crystal, space group, case, theory, "ωE (stiffest axis, all other atoms clamped) [cm-1]", Einstein wavenumber along the intermediate principal axis (all other atoms fixed) [cm-1], Einstein wavenumber along the softest principal axis (all other atoms fixed) [cm-1]
α-quartz SiO2, P3221, "P on Si's site next to Zr on Si's site, charge +1, C1 symmetry, atom: the defect's P, with 4 O as neighbours", r²SCAN, 794, 751, 740
diamond cubic Si, Fd-3m, "Pt–N defect pair (Pt_Si–N_Si), charge +1, C3v symmetry, atom: the defect's N, with 3 Si and 1 Pt as neighbours", r²SCAN, 520, 518, 354
β-Si3N4, -, "O–C defect pair (O_N–C_Si), charge -2, C1 symmetry, atom: the defect's C, with 2 N and 1 Si as neighbours", r²SCAN, 915, 834, 443
4H-SiC, -, "P–N defect pair (P_C–N_C), 4H polytype, charge 0, Cs symmetry, atom: the defect's N, with 4 Si as neighbours", r²SCAN, 684, 531, 485
monoclinic HfO2, P21/c, "C on O's site next to W on Hf's site, charge 0, at a 3-fold site of O, C1 symmetry, atom: the defect's C, with 1 W, 2 Hf and 4 O as neighbours", r²SCAN, 1088, 587, 361